1. FeWBr3Cl3 [Pmma]: r2SCAN+U+rVV10 G 7 GPa, modulus of elasticity 18 GPa
2. GdTi4Fe5 [P4/m]: DFT (r2SCAN) G 37 GPa, modulus of elasticity 97 GPa
3. YMn3Ga2 [P6/mmm]: DFT (r2SCAN) G 68 GPa, modulus of elasticity 158 GPa
4. Mn13Pd7Ga [C2]: DFT (r2SCAN) G 51 GPa, modulus of elasticity 133 GPa